First-principles data

| Formula | Space group | System | Theory | Remark | Result |
|---|---|---|---|---|---|
| GaN | P63mc | ordered alloy with Al on 1 of 6 Ga sites, wurtzite structure, neutral Ga5AlN6 cell of symmetry P31m, in shear on (10-10) along [-12-10], other stresses relaxed | RPBE | - | Cauchy shear stress at 1.4% shear strain 1.47 GPa; Cauchy shear stress at 3.5% shear strain 3.66 GPa; Cauchy shear stress at 7% shear strain 7.17 GPa; Cauchy shear stress at 10.5% shear strain 10.4 GPa; Cauchy shear stress at 14% shear strain 13.2 GPa; Cauchy shear stress at 17.5% shear strain 15.6 GPa |
| Rh | Fm-3m | in shear on (110) along [001], other stresses relaxed | DFT-PBEsol | past the first instability in r2SCAN | Cauchy shear stress at 14% shear strain 26.1 GPa; Cauchy shear stress at 17.5% shear strain 30.2 GPa; Cauchy shear stress at 21% shear strain 33.2 GPa; Cauchy shear stress at 24.5% shear strain 35.2 GPa; Cauchy shear stress at 28% shear strain 36.1 GPa; Cauchy shear stress at 29.8% shear strain 36.0 GPa |
| Al | Fm-3m | under a constant hydrostatic tension of 2 GPa, in shear on (111) along [11-2], other stresses relaxed, stress and strain counted from the hydrostatic state | DFT (r2SCAN) | - | Cauchy shear stress at 1.4% shear strain 0.50 GPa; Cauchy shear stress at 3.5% shear strain 1.23 GPa; Cauchy shear stress at 7% shear strain 2.36 GPa; Cauchy shear stress at 10.5% shear strain 3.07 GPa; Cauchy shear stress at 14% shear strain 3.51 GPa |
| MgO | Fm3̄m, No. 225 | in shear on (110) along [001], other stresses relaxed | DFT (r2SCAN) | past the first instability in r2SCAN | Cauchy shear stress at 31.5% shear strain 44.6 GPa; Cauchy shear stress at 33.8% shear strain 45.2 GPa; Cauchy shear stress at 35% shear strain 45.1 GPa; Cauchy shear stress at 36.8% shear strain 43.8 GPa; Cauchy shear stress at 38.5% shear strain 40.0 GPa |
| WSi2 | I4/mmm | C11b structure, in shear on (001) along [110], other stresses relaxed | DFT-PBEsol | - | Cauchy shear stress at 21% shear strain 34.6 GPa; Cauchy shear stress at 24.5% shear strain 36.7 GPa; Cauchy shear stress at 28% shear strain 37.3 GPa; Cauchy shear stress at 29.8% shear strain 36.7 GPa; Cauchy shear stress at 31.5% shear strain 35.7 GPa |
| Si | Fd3̄m, No. 227 | ordered alloy with Sn substituting for 1 of 32 Si atoms, neutral Si31Sn cell of symmetry I-43m, in shear on (111) along [11-2], other stresses relaxed | DFT-PBEsol | - | Cauchy shear stress at 1.4% shear strain 0.71 GPa; Cauchy shear stress at 3.5% shear strain 1.71 GPa; Cauchy shear stress at 7% shear strain 3.15 GPa; Cauchy shear stress at 10.5% shear strain 4.27 GPa; Cauchy shear stress at 14% shear strain 5.11 GPa; Cauchy shear stress at 17.5% shear strain 5.62 GPa |
| Ir | Fm3̄m, No. 225 | in shear on (111) along [-1-12], other stresses relaxed | DFT-PBEsol | - | Cauchy shear stress at 1.4% shear strain 3.09 GPa; Cauchy shear stress at 3.5% shear strain 7.83 GPa; Cauchy shear stress at 7% shear strain 15.6 GPa; Cauchy shear stress at 10.5% shear strain 22.6 GPa; Cauchy shear stress at 14% shear strain 28.1 GPa |
| SiC | P6₃mc, No. 186 | 4H polytype, in shear on (11-22) along [11-2-3], other stresses relaxed | RPBE | - | Cauchy shear stress at 21% shear strain 39.5 GPa; Cauchy shear stress at 24.5% shear strain 45.0 GPa; Cauchy shear stress at 28% shear strain 49.2 GPa; Cauchy shear stress at 29.8% shear strain 50.8 GPa; Cauchy shear stress at 31.5% shear strain 51.2 GPa; Cauchy shear stress at 32.4% shear strain 50.4 GPa |
| NiAl | Pm-3m | in shear on (123) along [11-1], other stresses relaxed | RPBE | - | Cauchy shear stress at 1.4% shear strain 0.64 GPa; Cauchy shear stress at 3.5% shear strain 1.67 GPa; Cauchy shear stress at 7% shear strain 3.48 GPa; Cauchy shear stress at 10.5% shear strain 5.26 GPa; Cauchy shear stress at 14% shear strain 6.80 GPa; Cauchy shear stress at 17.5% shear strain 8.08 GPa |
| CoSi₂ | Fm3̄m, No. 225 | fluorite-type structure, in shear on (111) along [-1-12], other stresses relaxed | DFT (r2SCAN) | past the first instability in r2SCAN | Cauchy shear stress at 14% shear strain 6.38 GPa; Cauchy shear stress at 17.5% shear strain 7.56 GPa; Cauchy shear stress at 21% shear strain 9.52 GPa; Cauchy shear stress at 24.5% shear strain 11.8 GPa; Cauchy shear stress at 28% shear strain 14.2 GPa; Cauchy shear stress at 31.5% shear strain 17.3 GPa |
| AlN | P6₃mc, No. 186 | wurtzite structure, in shear on (10-10) along [0001], other stresses relaxed | DFT-PBEsol | - | Cauchy shear stress at 21% shear strain 21.4 GPa; Cauchy shear stress at 24.5% shear strain 23.9 GPa |
| NiSi | Pnma, No. 62 | MnP-type structure, axes b < a < c, in shear on (100) along [010], other stresses relaxed | RPBE | the structure may change to another form before the highest stress; not well converged with the k-mesh, so an early peak may not be real | Cauchy shear stress at 19.2% shear strain 11.5 GPa; Cauchy shear stress at 21% shear strain 11.0 GPa |